Computed values

Formula	Case	Functional	Remark	⁶⁷Zn NQCC (C_Q) [MHz]
am-InGaZnO₄	Zn atom (bonded to 4 O; 3.88 Å from the defect) at interstitial H (charge -1; as a hydroxyl; nearest metals Zn at 2.5 Å, Zn at 2.5 Å, Ga at 2.7 Å, In at 2.9 Å and Ga at 3.0 Å)	LAK on r²SCAN geometries	such values missed their lab check; a learned potential made the glass; it may ionize in a larger cell; metals trap two of the electrons, and in HSE06 such forms are almost never as stable as charge +1	-13.2